| Formula | Space group | Case | experiment | Theory | HSE06 mean hole effective mass m_h* [m_e] |
|---|---|---|---|---|---|
| Ag1 F1 O1 | P2_1/c | carriers: holes | - | HSE06 with spin-orbit coupling where it matters, averaged at 300 K, over all directions | 1.58 |
| wurtzite zinc telluride | - | - | ZnTe (zincblende, F-43m): hole mass 0.65 m_e (300 K) | HSE06 with spin-orbit coupling where it matters, averaged at 300 K, over all directions | 0.49 |